First-principles data

Task: estimate the transition-state theory on optB88-vdW//r²SCAN+rVV10 result for tricarbonyl(trimethylenemethane)ruthenium adsorbed on F-terminated amorphous HfO2 (6.7 F nm⁻²) (1.19 nm² cell) (remark: not checked against measurements; one patch of a glass that a learned potential made; the slab has a lower form).
Answer: activation energy of non-dissociative desorption at 250 °C (Arrhenius) 0.97 eV, log10 of the rate coefficient for molecular desorption in s⁻¹ at 150 °C 6.1, log10 of the rate coefficient for molecular desorption in s⁻¹ at 250 °C 8.3, log10 of the rate coefficient for molecular desorption in s⁻¹ at 350 °C 9.8 and log10 of the rate coefficient for molecular desorption in s⁻¹ at 450 °C 10.9